Within r2SCAN+rVV10, Sr2PdIn (space group R3m) is found to have an exfoliation energy of 34.6 meV Å⁻², an exfoliation energy per atom of 162 meV atom⁻¹, a N(EF) of the monolayer of 0.79 per eV per atom, a monolayer WF of 2.74 eV and a net moment μ_net of the free-standing layer of 0.27 μB per formula unit.

Substitutional I in diamond-cubic germanium (space group Fd-3m) (in the growth that favours it most) was studied in r2SCAN with HSE06 band edges (remark: further charges may be stable), where its defect formation energy at the valence band maximum (q = +3) equals 4.24 eV, its defect formation energy at the valence band maximum (q = +2) equals 4.02 eV, its defect formation energy at the valence band maximum (q = +1) equals 4.33 eV, its defect formation energy at the valence band maximum (q = 0) equals 4.71 eV, its defect formation energy at the valence band maximum (q = -1) equals 5.49 eV and its defect formation energy at the valence band maximum (q = -2) equals 6.12 eV.

Within HSE06, a (110) slab of CaTiSiO5 (calcium titanium silicate) (space group C2/c) (outermost layer O, subsurface CaSiO, from the bulk band edges) is found to have an ionisation energy of 8.8 eV.

Within HSE06, a Hf–O defect pair (Hf_Al–O_N) in wurtzite aluminum nitride (space group P6_3mc) is found to have a double donor level (+/2+) above Ev of 4.00 eV, a double donor level (+/2+) below Ec of 1.60 eV, a donor level (0/+) above Ev of 4.20 eV, a donor level (0/+) below Ec of 1.40 eV, an acceptor level (-/0) above Ev of 4.87 eV and an acceptor level (-/0) below Ec of 0.73 eV.

N on O's site in Bi2O2(TeO3) (space group Aem2) (site 8d at 0.43 0.14 0.21) was studied in r2SCAN+rVV10 with HSE06 band edges, where its transition level (-/+) above Ev equals 1.09 eV and its transition level (-/+) below Ec equals 2.05 eV.

the (101) β-gadolinium molybdate surface (space group P-42_1m) (outermost layer O, subsurface O and O, from the bulk band edges) was studied in r²SCAN, where its ionisation energy equals 7.7 eV.

the (0001) AgBaSb surface (space group P6_3/mmc) (outermost layer half a plane of Ba, subsurface AgSb, from the bulk band edges) was studied in HSE06 (remark: The ionisation energy lies outside the usual range, so it may be wrong), where its ionisation energy equals 1.1 eV.

A native Mg interstitial in enstatite (magnesium metasilicate) (in the growth that favours it most) was studied in r2SCAN with HSE06 band edges (remark: further charges may be stable), where its defect formation energy at the valence band maximum (q = +2) equals -5.45 eV.

Within r2SCAN with HSE06 band edges, SrTiN2 (space group P4/nmm) is found to have a p-type doping limit above the VBM of 0.39 eV and an EC − EF at the n-type dopability limit of -1.39 eV.

the (210) Rh5FeSc2B2 surface (space group P4/mbm) (outermost layer Rh2B2, subsurface Rh) was studied in r²SCAN, where its E_vac − EF equals 4.8 eV.

the (102) Au3SrBa4 surface (space group Cc) (outermost layer Au, subsurface Ba4SrAu2) was studied in r²SCAN, where its E_vac − EF equals 2.5 eV.

Si vacancy in BaSi2P2 (space group P42mc) (site 4e at 0.17 0.5 0.61) was studied in r2SCAN with HSE06 band edges (remark: further charges may be stable), where its ZPL position for electron capture by a center of charge +1 equals 0.88 eV, its Franck-Condon shift dFC for capture of an electron by a center of charge +1 equals 0.33 eV, its mean phonon energy ħω for electron capture at q = +1 equals 26 meV, its classical nonradiative multiphonon (NMP) barrier for electron capture in charge state +1 equals 0.22 eV, its free-to-bound emission peak (radiative electron capture, initial q = +1) equals 0.54 eV and its emission FWHM at room temperature for electron capture in charge state +1 equals 0.32 eV.

Within r²SCAN, the (001) Co4Fe3Ge surface (space group P4/mmm) (outermost layer FeGe, subsurface 2 Co and, on the other side, outermost layer 2 Co, subsurface 2 Fe) is found to have an averaged surface energy E_surf of 2.38 J/m² and a mean direction-averaged surface stress (tensile positive) of 3.2 N/m.

the (100) ordered BeGeAs1.5P0.5 surface (space group C2) (outermost layer half a plane of As, subsurface BeGe) was studied in r²SCAN, where its E_CBM − ESS (lowest unoccupied surface state) equals 0.48 eV and its direction-averaged surface stress (tensile positive) equals 1.0 N/m.

The (101) surface of C6H15NO8 (space group P21) (ending in H (out of 3 H) over HO, H, O, 2 H (out of 3 H) and N, from the bulk band edges) was studied in r2SCAN+rVV10, where its electron affinity equals 1.9 eV.

A vacant As site in CuAu-ordered GaSb0.5As0.5 (space group P-4m2) was studied in r2SCAN+rVV10 with HSE06 band edges, where its E_ZPL (hole capture, initial charge 0) equals 0.38 eV, its Franck–Condon shift for hole capture at charge 0 equals 0.38 eV, its mean phonon energy Eph for capture of a hole by the 0 charge state equals 9 meV, its lower limit of the Huang-Rhys parameter for hole capture at q = 0 equals 42.3 and its classical barrier for nonradiative hole capture in charge state 0 equals 0.00 eV.

A vacant Sb site in InCdSbTe (space group R3m) was studied in r2SCAN+rVV10 with HSE06 band edges (remark: further charges may be stable), where its E_ZPL (hole capture, initial charge 0) equals 0.60 eV, its Franck–Condon shift for hole capture at charge 0 equals 0.55 eV, its mean phonon energy Eph for capture of a hole by the 0 charge state equals 5 meV, its lower limit of the Huang-Rhys parameter for hole capture at q = 0 equals 116.8 and its classical barrier for nonradiative hole capture in charge state 0 equals 0.00 eV.

Within HSE06, a vacancy–vacancy defect pair (Va_S–Va_Zn) in cubic zinc sulphide is found to have a pair binding energy (energy released on pairing) for Va_S^{••} + Va_Zn′′ -> (Va_S–Va_Zn)^{×} of 2.42 eV and a pair binding energy (energy released on pairing) for Va_S^{×} + Va_Zn′′ -> (Va_S–Va_Zn)′′ of 1.00 eV.

Within r²SCAN, a Hf–O defect pair (Hf_Si–O_i) in β-silicon nitride (space group P6_3/m) is found to have a transition level (2-/0) above Ev of 1.63 eV.

Within r²SCAN, the (110) surface of KYW2O8 (space group C2/c) (ending in O over 2 O, from the bulk band edges) is found to have an ionisation energy of 7.3 eV.

Within r²SCAN, a neutral Mo vacancy in WMo3 (space group Fm-3m) (site 4b at 0.5 0.5 0.5, Mo-rich) is found to have an energy of formation of 3.1 eV.

S vacancy in AuGaS2 (space group Cc) (site 4a at 0.26 0.17 0.77, in the growth that favours it most) was studied in r2SCAN with HSE06 band edges (remark: further charges may be stable), where its defect formation energy at mid-gap equals 1.44 eV.

Within r²SCAN, the (111) surface of ZnSeO4·H2O (space group C2/c) (ending in H over H, O, O and O) is found to have a calculated band gap at the surface of 3.40 eV.

Within r2SCAN+rVV10 with HSE06 band edges, S on the Tl site in Tl2SiS3 (space group P-1) (site 2i at 0.06 0.11 0.17) is found to have a transition level (-/+) above Ev of 0.94 eV and a transition level (-/+) below Ec of 1.70 eV.